Computed values

With LDA, we obtain for Sr2SnAgN in P4/mmm a volume of 23.2 Å³/atom. With r²SCAN, we obtain for V4FeCo5Al2 in I4/mmm a density of states within about 0.4 eV of the Fermi level of 0.641 states/eV per atom, a spin polarisation near the Fermi level of 74.52 %, a highest zone-centre vibration of the computed cell of 351.9 cm⁻¹, a largest spin moment on one atom of 1.523 μB and an energy of mixing from V2Fe3Al and V2Co3Al in the P4/mmm structure of 10.94 meV/atom. With r²SCAN, we obtain for K<sub>2</sub>SeO<sub>3</sub> in P-3m1 a theoretical band gap of 4.78 eV. With r²SCAN, we obtain for Ga<sub>3</sub>PSb<sub>2</sub> in I-4m2 (at 1 GPa) a lattice constant a of 4.157 Å, a lattice constant c of 17.61 Å, a density of 5.276 g/cm³, a mean distance to the nearest neighbour of 2.518 Å, a shortest distance from P to its first shell of neighbours of 2.435 Å and a longest distance from P to its first shell of neighbours of 2.435 Å. Calculations on Zn<sub>3</sub>S<sub>2</sub>Te in I-4m2 (uniaxially strained by -1.5% along [001], zero transverse strain) with GGA-PBEsol yield an energy relative to the unstrained cell of 1.583 meV/atom and a uniaxial stress, positive in tension of -1.348 GPa. Calculations on TiTeHI in R3m with r²SCAN yield a theoretical band gap of 1.08 eV. Calculations on YTaAl in P4/nmm with HSE12s+SOC yield a theoretical band gap of 0.00 eV. With GGA-PBEsol, we obtain for Al<sub>3</sub>FeTaZr in R3m a bulk modulus of 146 GPa. With LDA, we obtain for Cs<sub>5</sub>ClI<sub>4</sub> in Immm (remark: doubtful: it includes the strain energy of another functional's geometry) an energy of formation of -1.86 eV/atom. With evGW0@PBEsol, we obtain for BiLiCs<sub>2</sub>Br<sub>6</sub> in Fm-3m a theoretical band gap of 4.60 eV. With GGA-PBEsol, we obtain for CuSbSe in Pnma a lowest optical phonon at the zone centre (negative if imaginary) of 27.84 cm⁻¹. Calculations on Al<sub>4</sub>ZnSb<sub>4</sub>S in R3m with HSE06 (remark: without LO-TO splitting) yield a top optical phonon of 441 cm-1. With r²SCAN, we obtain for Sc<sub>2</sub>SiGe in Amm2 (under +1.12% shear between [010] and [001]) a density of states within about 0.2 eV of the Fermi level of 0.469 states/eV per atom, a mean Fermi velocity of 4.726 10⁵ m/s, an energy relative to the unstrained cell of 0.469 meV/atom and a shear stress of 0.719 GPa. Calculations on InS in P-6m2 with rVV10 (remark: doubtful) yield a lattice thermal conductivity along the c axis at 300 K of 1.733 W/(m K). With GGA-PBEsol, we obtain for InAgAuMg in F-43m a bulk modulus of 93 GPa. With BEEF-vdW, we obtain for PbFe<sub>2</sub>Ti in Fm-3m an elastic constant C44 of 85.84 GPa, a Poisson's ratio (Hill average) of 0.281, a longitudinal speed of sound in a polycrystal of 5.139 km/s, a transverse speed of sound in a polycrystal of 2.839 km/s and an elastic Debye temperature of 385.4 K.